Calculations on C on O's site in rutile SnO2 in P42/mnm (charge +3, spin 1/2, about C1 symmetry, nucleus: Sn with 5 O at 2.00 to 2.04 Å, 2.81 Å from the atom with the most spin) with DD-PBE0 on HSE06 geometries (remark: this charge is never the stable one; a lower, rearranged state exists; the isotropic part lacks core polarization) yield an a_iso(¹¹⁹Sn) of -336 MHz and an axial component b of the tin-119 hyperfine tensor (A∥ = A_iso + 2b) of -36.7 MHz.
Calculations on the Mg_Zn-Sn_Zn associate in B4 zinc oxide (charge +1, spin 1/2, about Cs symmetry, nucleus: Sn with 4 O at 2.02 to 2.03 Å, part of the defect and with the most spin) with HSE06 (remark: probably depends on the cell's size; the isotropic part lacks core polarization) yield an a_iso(¹¹⁹Sn) of -9440 MHz and an axial component b of the tin-119 hyperfine tensor (A∥ = A_iso + 2b) of -0.29 MHz.
Calculations on the Mg_Hf-Sn_Hf associate in monoclinic hafnia in P21/c (charge -1, spin 1/2, about C1 symmetry, nucleus: Sn with 7 O at 2.04 to 2.36 Å, part of the defect, 2.21 Å from the atom with the most spin) with DD-PBE0 on HSE06 geometries (remark: this charge is never the stable one; the isotropic part lacks core polarization) yield an a_iso(¹¹⁹Sn) of 118 MHz and an axial component b of the tin-119 hyperfine tensor (A∥ = A_iso + 2b) of 4.51 MHz.
Calculations on S on O's site next to Sn on Si's site in alpha-quartz SiO2 in P3221 (charge -1, spin 1/2, about C1 symmetry, nucleus: Sn with 3 O at 1.98 to 2.01 Å and 1 S at 2.49 Å, part of the defect and with the most spin) with PBEsol on HSE06 geometries (remark: the isotropic part lacks core polarization) yield an a_iso(¹¹⁹Sn) of -12397 MHz and an axial component b of the tin-119 hyperfine tensor (A∥ = A_iso + 2b) of -141 MHz.
Calculations on the Mg_C-Sn_C associate in cubic diamond (carbon) (charge -1, spin 1/2, about C1 symmetry, nucleus: Sn with 6 C at 1.99 to 2.31 Å and 1 Mg at 2.30 Å, part of the defect, 3.47 Å from the atom with the most spin) with DD-PBE0 on HSE06 geometries (remark: the isotropic part lacks core polarization) yield an a_iso(¹¹⁹Sn) of -70.3 MHz and an axial component b of the tin-119 hyperfine tensor (A∥ = A_iso + 2b) of -7.71 MHz.
Calculations on the Mg_Ga-Sn_Ga associate in monoclinic gallium(III) oxide (charge +1, spin 1/2, on the Ga site with 6 O at a mean 2.00 Å and the Ga site with 6 O at a mean 2.00 Å, about C1 symmetry, nucleus: Sn with 6 O at 1.99 to 2.11 Å, part of the defect, 4.82 Å from the atom with the most spin) with r2SCAN on HSE06 geometries (remark: the isotropic part lacks core polarization) yield an a_iso(¹¹⁹Sn) of 4.15 MHz and an axial component b of the tin-119 hyperfine tensor (A∥ = A_iso + 2b) of -0.18 MHz.